DFT results

Q: What does RPBE give for the orthorhombic Ba<sub>2</sub>Rh<sub>5</sub>Sn<sub>4</sub> (010) surface (Fmmm) (remark: on (010), next to Ba, Rh and Sn)?
A: The DFT-RPBE N<sub>2</sub> dissociation barrier relative to the adsorbed molecule is 4.59 eV, the dissociative adsorption barrier of gas-phase N<sub>2</sub> (RPBE) is 3.43 eV, the DFT-RPBE energy of side-by-side N<sub>2</sub> dissociation products is 2.37 eV and the N<sub>2</sub> dissociation TS energy (RPBE) is 3.425 eV.

Task: estimate the RPBE result for the orthorhombic Al<sub>3</sub>Si<sub>4</sub>Th<sub>2</sub> (101) surface (Cmce) (remark: on (101), next to Si and Th).
Answer: DFT-RPBE N<sub>2</sub> dissociation barrier relative to the adsorbed molecule 0.33 eV and DFT-RPBE energy of side-by-side N<sub>2</sub> dissociation products -1.70 eV

Task: estimate the RPBE result for the (100) surface of Gd3InN (Pm-3m) (remark: on the Gd2N side of (100), next to Gd and In).
Answer: DFT-RPBE N<sub>2</sub> dissociation barrier relative to the adsorbed molecule 1.11 eV and N<sub>2</sub> dissociation TS energy (RPBE) -0.595 eV

Q: What does RPBE give for the hexagonal Ge<sub>2</sub>Nb (11-21) surface (P6<sub>2</sub>22) (remark: on (11−21), next to Ge and Nb)?
A: The DFT-RPBE N<sub>2</sub> dissociation barrier relative to the adsorbed molecule is 2.00 eV, the dissociative adsorption barrier of gas-phase N<sub>2</sub> (RPBE) is 1.42 eV, the DFT-RPBE energy of side-by-side N<sub>2</sub> dissociation products is -0.34 eV and the N<sub>2</sub> dissociation TS energy (RPBE) is 1.423 eV.

Q: What does RPBE give for the CrB-type GeY (010) surface (remark: on (010), next to Ge and Y)?
A: The DFT-RPBE N<sub>2</sub> dissociation barrier relative to the adsorbed molecule is 2.05 eV, the dissociative adsorption barrier of gas-phase N<sub>2</sub> (RPBE) is 1.61 eV, the DFT-RPBE energy of side-by-side N<sub>2</sub> dissociation products is -0.36 eV and the N<sub>2</sub> dissociation TS energy (RPBE) is 1.61 eV.

Q: What does RPBE give for the rhombohedral GeRh<sub>3</sub>Sm<sub>2</sub> (01-12) surface (R-3m) (remark: on (01−12), next to Rh and Sm)?
A: The DFT-RPBE N<sub>2</sub> dissociation barrier relative to the adsorbed molecule is 2.07 eV, the dissociative adsorption barrier of gas-phase N<sub>2</sub> (RPBE) is 1.20 eV, the DFT-RPBE energy of side-by-side N<sub>2</sub> dissociation products is 0.60 eV and the N<sub>2</sub> dissociation TS energy (RPBE) is 1.201 eV.

Task: estimate the RPBE result for the orthorhombic Ga<sub>2</sub>Zr (010) surface (Cmmm) (remark: on (010), next to Ga and Zr).
Answer: DFT-RPBE N<sub>2</sub> dissociation barrier relative to the adsorbed molecule 1.89 eV, dissociative adsorption barrier of gas-phase N<sub>2</sub> (RPBE) 1.46 eV, DFT-RPBE energy of side-by-side N<sub>2</sub> dissociation products -0.84 eV and N<sub>2</sub> dissociation TS energy (RPBE) 1.46 eV

Q: What does RPBE give for the hexagonal Hf<sub>2</sub>NZn (0001) surface (P6<sub>3</sub>/mmc) (remark: on the Hf side of (0001), next to Hf)?
A: The DFT-RPBE N<sub>2</sub> dissociation barrier relative to the adsorbed molecule is 0.57 eV and the DFT-RPBE energy of side-by-side N<sub>2</sub> dissociation products is -4.67 eV.

Q: What does RPBE give for the monoclinic Ca<sub>3</sub>Ga<sub>3</sub>Rh (20-1) surface (C2/m) (remark: on (20−1), next to Ca and Ga)?
A: The DFT-RPBE N<sub>2</sub> dissociation barrier relative to the adsorbed molecule is 1.61 eV, the dissociative adsorption barrier of gas-phase N<sub>2</sub> (RPBE) is 1.47 eV, the DFT-RPBE energy of side-by-side N<sub>2</sub> dissociation products is -0.54 eV and the N<sub>2</sub> dissociation TS energy (RPBE) is 1.468 eV.

Task: estimate the RPBE result for the orthorhombic HfNZr (012) surface (Pmn2<sub>1</sub>) (remark: on the Hf side of (012), next to Hf and Zr).
Answer: DFT-RPBE N<sub>2</sub> dissociation barrier relative to the adsorbed molecule 0.48 eV and DFT-RPBE energy of side-by-side N<sub>2</sub> dissociation products -5.52 eV

Task: estimate the RPBE result for the orthorhombic NbSi (111) surface (Cmcm) (remark: on (111), next to Nb and Si).
Answer: DFT-RPBE N<sub>2</sub> dissociation barrier relative to the adsorbed molecule 2.41 eV, dissociative adsorption barrier of gas-phase N<sub>2</sub> (RPBE) 2.13 eV, DFT-RPBE energy of side-by-side N<sub>2</sub> dissociation products 0.14 eV and N<sub>2</sub> dissociation TS energy (RPBE) 2.126 eV

Q: What does RPBE give for the monoclinic FeMnSi<sub>2</sub> (100) surface (P2<sub>1</sub>) (remark: on (100), next to Fe, Mn and Si)?
A: The DFT-RPBE N<sub>2</sub> dissociation barrier relative to the adsorbed molecule is 2.48 eV, the dissociative adsorption barrier of gas-phase N<sub>2</sub> (RPBE) is 1.88 eV, the DFT-RPBE energy of side-by-side N<sub>2</sub> dissociation products is 0.61 eV and the N<sub>2</sub> dissociation TS energy (RPBE) is 1.877 eV.